DFT results

According to r2SCAN+U, K4 Ni3 O6 (space group P1) has a single-crystal elastic constant C44 of 14.9 GPa, a single-crystal elastic constant C55 of 13.3 GPa, a single-crystal elastic constant C66 of 24.7 GPa, a single-crystal elastic constant C14 of 3.5 GPa, a single-crystal elastic constant C15 of 0.3 GPa and a single-crystal elastic constant C16 of -1.7 GPa.

According to r2SCAN meta-GGA, As1 S2 Si1 Y4 (space group P2/m) has a ⟨q_Bader⟩(Y) of 1.78 e, a ⟨q_Bader⟩(Si) of -2.10 e, a ⟨q_Bader⟩(As) of -1.90 e and a ⟨q_Bader⟩(S) of -1.56 e.

At the HSE06 hybrid DFT level, Br2 Cs2 F4 Mo1 (space group I4/mmm) shows a size of the largest magnetic moment inside any molybdenum atomic sphere of 1.05 μ_B.

According to r2SCAN meta-GGA, SrPd4Ge12 (space group Im-3) has a ⟨q_Bader⟩(Sr) of 1.42 e, a ⟨q_Bader⟩(Pd) of -0.64 e and a ⟨q_Bader⟩(Ge) of 0.09 e.

At the r2SCAN meta-GGA level, Cu1 Ir5 Zr6 (space group Immm) shows a Zr 4d PDOS at EF (states/eV/Zr atom) of 0.83, an Ir 5d PDOS at EF (states/eV/Ir atom) of 0.69 and a Cu 3d PDOS at EF (states/eV/Cu atom) of 0.081.

According to r2SCAN meta-GGA, Au5 Pt1 Zn8 (space group I-4) has a shortest Pt–Zn bond length of 2.55 Å and a shortest Au–Zn bond length of 2.58 Å.

At the r2SCAN meta-GGA level, Nb1 Zn4 Zr3 (space group P4/mmm) shows a shortest Nb–Zn bond length of 2.77 Å and a shortest Zr–Zn bond length of 2.87 Å.

According to r2SCAN meta-GGA, O26 Si4 Sr3 Ta6 (space group P-62m) has a valence-band separation Ev1 − Ev2 of 0.00 eV.